Simulation summary

| Crystal | System | Method | Remark | Result |
|---|---|---|---|---|
| clean C54-TiSi2(001) | surface Ti atom (bonded to H and 8 Si; level with the adsorbate-free surface's top heavy atom) beside intact adsorbed trisilylamine, coverage 0.64 per nm² | r²SCAN on r²SCAN+rVV10 geometries | the thin slab distorts; the surface is metastable, as it has a lower form; at best metastable, as a reacted form is lower; a bond of the surface opens | Bader charge of Ti (ground state) 1.23 e; Bader charge of Ti (with the core hole, counting its charge) 0.83 e |
| cleavage of the In–As bond by HF in water for the In(OH)2(H2O)-AsH2 cluster model of InAs | 3 further explicit waters, etchant at 1 mol/L, a path on which the metal first binds the new group | PBE0-D3(BJ)/SMD//B3LYP-D4 | this method missed its lab check; the metal has fewer neighbors than in many solids, so may react far more easily than its film; the metal may hold too few waters; ωB97M-V's barriers on metals are below measured ones | Gibbs energy barrier at 25 °C (largest rise from the reactants or any minimum reached first, even off the path) 95.6 kJ/mol; log10 of the Eyring rate per bond in s⁻¹ (25 °C, 1 mol/L of etchant) -4.0 |
| baddeleyite-type HfO2 | Ir at the Hf position | DD-RSH-CAM | - | emission width at 300 K (electron capture at charge 0) 0.66 eV |
| monoclinic ZrO2(010) between TiN(001) electrodes with 5.5 more O per nm² | Ti atom (bonded to 3 O at 1.91 to 2.05 Å and 3 N at 1.97 to 2.21 Å; bonded to the added N; 0.9 Å outside the electrode's outer plane) at interstitial N (0.7 Å outside the electrode's outer plane) in a stack | PBEsol ΔSCF on r²SCAN geometries | atoms' shifts narrowly missed their lab check; one small model of the interface; includes a wider rearrangement of the stack | core-level Ti 2p binding-energy shift (relative to the same atom without the defect) -0.23 eV; initial-state part of the Ti 2p shift (relative to the same atom without the defect) -0.58 eV; final-state (screening) part of the Ti 2p shift (relative to the same atom without the defect) 0.35 eV |
| β-Si3N4 | N-site vacancy, charge -2, spin 1/2, on the N site with 3 Si at a mean 1.74 Å, about Cs symmetry, nucleus: Si with 3 N at 1.79 to 1.82 Å and 1 Si at 2.47 Å, 2.47 Å from the atom with the most spin, mean of 2 alike | PBEsol on HSE06 geometries | - | net spin on the atom (in its Voronoi cell) 0.176 electrons |
| the reaction 17/4 TaSi2(s) + Ta(N(CH3)2)5(g) → 5/4 Si3N4(s) + 19/4 SiC(s) + 21/4 TaC(s) + 15 H2(g) | - | RPBE//rev-vdW-DF2 | this method missed its lab check, putting depositions too far uphill | electronic reaction energy -4.20 eV; reaction free energy with each gas at 1 bar (200 °C) -14.70 eV; reaction free energy with each gas at 1 bar (300 °C) -16.21 eV; reaction free energy with each gas at 1 bar (400 °C) -17.75 eV |
| 4H hexagonal PrScO3 | stress-free | DFT-PBEsol | not checked against measurements; the 4H hexagonal cell's phonons weren't tested | energy relative to the perovskite phase 600.4 meV per formula unit |
| CH2NH on Cu(111) | - | detailed balance with unit sticking on optB88-vdW//rev-vdW-DF2 | the same calculation in rev-vdW-DF2 missed its lab check on binding energies | log10 of the desorption rate constant in s⁻¹ (200 °C) 8.6; log10 of the desorption rate constant in s⁻¹ (300 °C) 9.8; log10 of the desorption rate constant in s⁻¹ (400 °C) 10.6 |
| (2×1)-reconstructed Si0.5Ge0.5(100) with each dimer atom capped by one H | reaction Si-H* + HfCl4 → Si-Cl* + HfHCl3, 1.22 nm² cell | rev-vdW-DF2//r²SCAN+rVV10 | r2SCAN+rVV10 missed its lab check on barriers; one random arrangement of the alloy | activation barrier (from the adsorbed state) 1.09 eV; transition-state energy (relative to the separated reactants) 0.64 eV |
| HCHO adsorbate on Mo5Si3(110), Si-terminated | - | detailed balance with unit sticking on RPBE//rev-vdW-DF2 | the same calculation in rev-vdW-DF2 missed its lab check on binding energies | log10 of the desorption rate constant in s⁻¹ (200 °C) 7.6; log10 of the desorption rate constant in s⁻¹ (300 °C) 9.3; log10 of the desorption rate constant in s⁻¹ (400 °C) 10.5 |
| InGaZnO4 (amorphous, clean surface) | etch step COF2(g) → COF (on 1 Ga and 1 O) + F (on 2 Zn) (COF2 breaking its C-F bond), 1.16 nm² cell | HSE06-D3(BJ)//r²SCAN+rVV10 | not checked against measurements; one patch of a glass that a learned potential made; the path starts from an adduct | adsorption energy before reaction (negative if bound) -1.27 eV |
| amorphous SiO2 slab bearing 4.1 OH per square nanometer of surface | loss peak (mostly the O-H stretch of hydrogen-bonded OH bonded to Si) in the infrared difference spectrum (after less before, reacting groups only, field normal to the surface, 20 cm-1 line width) of the step O-H* + Si(nPr)(OMe)3 → O-Si(nPr)(OMe)2* + MeOH, 1.5 nm² cell | r²SCAN+rVV10 | such values missed their lab check in r2SCAN+rVV10; one small patch, and a learned potential made the glass; the product may have lower forms | harmonic wavenumber 3600 cm-1 |